First-principles data

With PBEsol on HSE06 geometries, we obtain for an O vacancy (charge 0; 0.5 Å into the amorphous Al2O3 from the interface; nearest its centre are Al at 1.6 Å, Zr at 1.8 Å and O at 2.2 Å) in a stack of amorphous Al₂O₃ capped with amorphous ZrO₂ (remark: atoms' shifts narrowly missed their lab check; one small model of the interface) an initial-state O 1s binding energy shift due to the defect, for a single atom 2.8 Å from the defect centre of 0.04 eV, an initial-state O 1s binding energy shift due to the defect, for a single atom 3.0 Å from the defect centre of -0.17 eV, an initial-state O 1s binding energy shift due to the defect, for a single atom 3.1 Å from the defect centre of 0.06 eV, an initial-state O 1s core-level shift (CLS) in binding energy due to the defect for a single atom at 3.2 Å from its centre (lower in value of 2 inequivalent sites there) of -0.03 eV, an initial-state O 1s core-electron binding energy shift (ΔCEBE) induced by the defect on one atom lying 3.2 Å from its centre, the higher in value of 2 classes at that radius of 0.14 eV and an initial-state O 1s binding energy shift due to the defect, for a single atom 3.3 Å from the defect centre of -0.24 eV.
Calculations on an O vacancy with added NH (charge 0; 0.1 Å into the amorphous In3GaZn2O8 from the interface; nearest its centre are H at 0.5 Å, N at 0.5 Å and Zn at 2.0 Å) in a stack of amorphous In₃GaZn₂O₈ capped with amorphous HfO₂ with PBEsol on HSE06 geometries (remark: atoms' shifts narrowly missed their lab check; one small model of the interface; a lower structure may be missing) yield an initial-state O 1s core-electron binding energy shift (ΔCEBE) induced by the defect on one atom lying 2.9 Å from its centre, the higher in value of 2 classes at that radius of 0.09 eV, an initial-state In 3d binding energy shift due to the defect, for a single atom 3.0 Å from the defect centre of 0.03 eV, a defect-induced initial-state O 1s binding-energy shift averaged over 2 atoms 3.2 Å from the defect center of -0.06 eV, an initial-state Zn 2p binding energy shift due to the defect, for a single atom 3.2 Å from the defect centre of 0.03 eV, an initial-state Hf 4f binding energy shift due to the defect, for a single atom 3.3 Å from the defect centre of 0.00 eV and an initial-state Zn 2p binding energy shift due to the defect, for a single atom 3.5 Å from the defect centre of 0.09 eV.